DFT results

Crystal & Symmetry & System & Method & Remark & Result \\
\hline
TaWN2 & P-6m2 & (11-20) surface, 4.4 Å film & DFT (PBE) & - & work function 4.05 eV \\
Mg$_{4}$GeSiO$_{8}$ & P3m1 & neutral missing O atom (site 4 of 4), 28-atom supercell, elemental reference states & PBE+D2 & doubtful: it includes the strain energy of another functional's geometry & formation energy 4.25 eV \\
V2Mo8Ge3Si3 & C2 & neutral Mo vacancy (13-fold site), 32-atom cell & DFT-LDA & - & density of states within about 0.4 eV of the Fermi level 0.666 states/eV per atom \\
Sc2YAlO6 & Cm & neutral Al-on-Sc antisite (site 2 of 2), 30-atom cell & DFT (PBEsol) & - & mean outward shift of the defect site's first shell of neighbours -0.077 Å; largest shift of a host atom 0.513 Å \\
CuFeMn2O6 & R3 & neutral Fe-on-Cu antisite, 40-atom cell & DFT (PBEsol) & doubtful: the moment doesn't fit the electron count, so bands are partly filled on this k-mesh & net spin moment of the cell 9.487 μB; largest spin moment on one atom 3.311 μB \\
tetratantalum hafnium pentacarbide (HfTa$_{4}$C$_{5}$) & C2/m & neutral missing Ta atom (site 2 of 2), supercell of 30 atoms & DFT (PBEsol) & - & mean outward shift of the defect site's first shell of neighbours 0.066 Å; largest shift of a host atom 0.113 Å \\
Li$_{2}$GaPTe & - & thin film exposing the (110) face, thickness t ≈ 10 Å (ordered-cell indices) & DFT (PBEsol) & - & work function 4.59 eV \\
Ga4N2PAs & P3m1 & neutral N vacancy (site 2 of 2), 32-atom cell & DFT (PBE) & - & density of states within about 0.4 eV of the Fermi level 0.134 states/eV per atom \\